DFT results

[r²SCAN] Sb-for-Si substitution at the coincidence interface of Ta-terminated TaN(0001) (WC structure type) on Pnma NiSi(010), minimum-energy site, areal solute density 1/1.42 nm⁻², commensurate 5:19 surface cells, θ = 7.4°, ε(TaN) = 3.5%, -3% (remark: an idealized interface, with no sites tried inside the TaN): shortest Sb-Ni distance from the solute = 2.48 Å, shortest Sb-Si distance from the solute = 2.78 Å, Bader charge of the Sb solute = 0.34 e, Voronoi volume of the Sb solute = 14.7 Å³